DFT results

BiGa2OF7 (Imm2) by DFT (r2SCAN) → energy above hull 66 meV/atom, cohesive energy 4.15 eV/atom, density 5.30 g/cm³, formation energy with spin-orbit coupling -2.555 eV/atom